First-principles data

zinc-blende ZnS in F-43m, Li migration by the interstitial mechanism, path: the lowest for long-range travel, charge +1 by r2SCAN (remark: not checked against measurements) -> migration barrier at a hydrostatic volumetric strain of -1.5% 0.602 eV, migration barrier at a hydrostatic volumetric strain of +1.5% 0.581 eV, lowest migration barrier over all orientations under -2% biaxial strain in the (001) plane 0.599 eV, lowest migration barrier over all orientations under +2% biaxial strain in the (001) plane 0.576 eV, minimum hopping barrier among orientations at ε = -1% under uniaxial stress σ ∥ [110] 0.585 eV, minimum hopping barrier among orientations at ε = +1% under uniaxial stress σ ∥ [110] 0.580 eV
cubic gallium monoarsenide, Ni_i diffusion, path: the lowest for long-range travel, charge 0 by r2SCAN (remark: this method missed its lab check) -> migration barrier at a hydrostatic volumetric strain of -1.5% 0.451 eV, migration barrier at a hydrostatic volumetric strain of +1.5% 0.478 eV, lowest migration barrier over all orientations under -2% biaxial strain in the (001) plane 0.409 eV, lowest migration barrier over all orientations under +2% biaxial strain in the (001) plane 0.443 eV, minimum hopping barrier among orientations at ε = -1% under uniaxial stress σ ∥ [110] 0.454 eV, minimum hopping barrier among orientations at ε = +1% under uniaxial stress σ ∥ [110] 0.468 eV